{"formula": "CdTe (F-43m) with N on 6.25% of the Te sites (9.0×10²⁰ cm⁻³)", "case": "periodic array of neutral dopants, at the undoped r2SCAN+rVV10 lattice, no spin-orbit coupling", "xc": "HSE06 on r2SCAN geometries", "remark": "this method missed its lab check", "rise of the absorption edge [eV]": 0.013, "optical effective mass of the holes [m_e]": 0.668, "unscreened plasma energy [eV]": 1.37}
{"formula": "ordered Hf0.5Zr0.5O2", "sg": "Pc, no. 7", "case": "La(Zr)-H(i) complex, polar orthorhombic phase, Hf and Zr in alternate (001) planes, charge -1, spin 1/2, about C1 symmetry, nucleus: Zr with 7 O at 2.12 to 2.38 Å and 1 H at 2.43 Å, with the most spin", "xc": "DD-PBE0 on HSE06 geometries", "remark": "this charge is never the stable one", "net spin on the atom (in its Voronoi cell) [electrons]": 0.429}